We ran r2SCAN meta-GGA on B1 S3 Tl1 (P2<sub>1</sub>/c, no. 14) and found that its gravimetric heat capacity at constant volume (298 K) is 0.325 J/g·K.

We ran r2SCAN+U on MnVO(PO4) (P-1) and found that its gravimetric heat capacity at constant volume (298 K) is 0.627 J/g·K.

We ran r2SCAN+rVV10 on Ga1 In1 Mg1 Se4 (I-4, no. 82) and found that its gravimetric heat capacity at constant volume (298 K) is 0.313 J/g·K.

When AgInSnTe4 (I-4) is calculated with r2SCAN+rVV10, the gravimetric heat capacity at constant volume (298 K) is 0.200 J/g·K.